DFT results

The (110) facet of RuRh2NiAl4 intermetallic in P4mm (6.3 Å film) was studied in PBEsol, where its electron work function equals 4.86 eV.
The (001) surface of Pt4Cu5Al in P-1 (11.5 Å film) was studied in HSEsol, where its electron work function equals 5.11 eV.
The (100) facet of zirconium platinum silicide Zr2PtSi2 in Immm (7.6 Å film) was studied in HSE12, where its electron work function equals 4.05 eV.
Within HSE06+D3(BJ), a two-dimensional (2D) nanosheet of hafnium tantalum telluride HfTa2Te6 in C2/m (2 layers) is found to have an electron work function of 4.79 eV.